{"compound": "Na2Li2SSe", "space_group": "P4mm", "method": "PBEsol", "volume [Å³/atom]": 18.4}
{"compound": "Mn5Al2", "space_group": "C2/m", "system": "at 6 GPa", "method": "PBEsol", "lowest optical phonon at the zone centre (negative if imaginary) [cm⁻¹]": 203.7}
{"compound": "Mg2Sc2Au3Zn", "space_group": "P-4m2, No. 115", "method": "HSE06", "density of states within about 0.2 eV of the Fermi level [states/eV per atom]": 0.425}
{"compound": "Ca2Rh3Co2B4", "space_group": "Fmmm, No. 69", "method": "PBEsol", "formation energy [eV/atom]": -0.53}
{"compound": "C15 NbCr2", "system": "+1.5% biaxial strain in the (001) plane", "method": "MACE-MPA-0 (machine-learned potential)", "energy relative to the unstrained cell [meV/atom]": 4.851, "mean in-plane stress, positive in tension [GPa]": 3.666}
{"compound": "CaPtN", "space_group": "P42/mmc, No. 131", "system": "+3% biaxial strain in the (110) plane", "method": "PBEsol", "volume [Å³/atom]": 16.9}
{"compound": "LaPd4Cu", "space_group": "Cmmm, No. 65", "method": "PBEsol", "lowest optical phonon at the zone centre (negative if imaginary) [cm⁻¹]": 39.79}
{"compound": "Ba2Zn2AsSbF2", "space_group": "P4mm", "method": "GAM", "remark": "doubtful: the k-mesh, or the interpolation on it, may be too coarse", "lowest optical phonon at the zone centre (negative if imaginary) [cm⁻¹]": -32.31}
{"compound": "Sr3Se2Te", "space_group": "P-3m1, No. 164", "method": "PBEsol", "formation energy [eV/atom]": -1.95}
{"compound": "RbFeF6", "space_group": "R-3m, No. 166", "method": "HSE06", "formation energy [eV/atom]": -2.18}
{"compound": "SnZnTe2", "space_group": "P3m1, No. 156", "method": "r²SCAN+rVV10", "lowest optical phonon at the zone centre (negative if imaginary) [cm⁻¹]": 17.37}
{"compound": "GaIn4AsN4", "space_group": "Cm, No. 8", "method": "PBEsol", "formation energy [eV/atom]": -0.01}